Q: What does at 0 K, r2SCAN+rVV10 give for trigonal HoAl3Cl12 (space group No. 151)?
A: The maximum clamped Pockels coefficient r^S is 0.36 pm/V, the max. n³r^S is 1.4 pm/V and the maximum clamped electro-optic figure of merit n³r/ε (ε along the field) is 0.36 pm/V.

Task: estimate the at 0 K, r2SCAN+rVV10 result for cubic ordered ZnTe0.25S0.75 (space group No. 215).
Answer: maximum clamped Pockels coefficient r^S 2.00 pm/V, clamped Pockels figure of merit n³r maximised over direction 29.9 pm/V and maximum clamped n³r/ε (ε along the applied field) 3.25 pm/V

Task: estimate the at 0 K, r2SCAN+rVV10 result for N3SO2F (space group P212121).
Answer: maximum clamped Pockels coefficient r^S 1.64 pm/V, max. n³r^S 5.8 pm/V and maximum clamped electro-optic figure of merit n³r/ε (ε along the field) 2.24 pm/V

Task: estimate the at 0 K, r2SCAN result for hexagonal K6PbSe4 (space group No. 186).
Answer: maximum clamped Pockels coefficient r^S 0.70 pm/V, max. n³r^S 5.3 pm/V and maximum clamped n³r/ε (ε along the applied field) 0.67 pm/V

Q: What does at 0 K, r2SCAN+rVV10 give for monoclinic Pb3Tb14Se24 (space group No. 5)?
A: The maximum clamped Pockels coefficient r^S is 0.73 pm/V, the clamped Pockels figure of merit n³r maximised over direction is 21.1 pm/V and the maximum clamped n³r/ε (ε along the applied field) is 0.76 pm/V.

Task: estimate the at 0 K, r2SCAN+rVV10 result for cubic K2Pb2O3 (space group No. 199).
Answer: maximum clamped Pockels coefficient r^S 0.50 pm/V, max. n³r^S 5.3 pm/V and maximum clamped electro-optic figure of merit n³r/ε (ε along the field) 0.55 pm/V

Task: estimate the at 0 K, r2SCAN+rVV10 result for tetragonal LiIn4AlSe8 (space group No. 111).
Answer: maximum clamped Pockels coefficient r^S 5.64 pm/V, max. n³r^S 86.7 pm/V and maximum clamped electro-optic figure of merit n³r/ε (ε along the field) 8.28 pm/V

Task: estimate the at 0 K, r2SCAN+rVV10 result for triclinic Tl5Sb10As3S22 (space group No. 1).
Answer: maximum clamped Pockels coefficient r^S 4.81 pm/V, max. n³r^S 119.8 pm/V and maximum clamped electro-optic figure of merit n³r/ε (ε along the field) 3.15 pm/V